We ran DFT (r2SCAN) on rubidium potassium oxide (RbKO) (space group F-43m, cubic) and found that its mean electron mass is 0.39 electron masses.
When intermetallic Pt5In (space group P-62m, hexagonal) (+1.6% biaxial strain in the (0001) plane) is calculated with r2SCAN+SOC, the density of states within about 0.2 eV of the Fermi level is 0.894 states/eV per atom, the energy relative to the unstrained cell is 6.462 meV/atom and the mean in-plane stress, positive in tension is 3.915 GPa.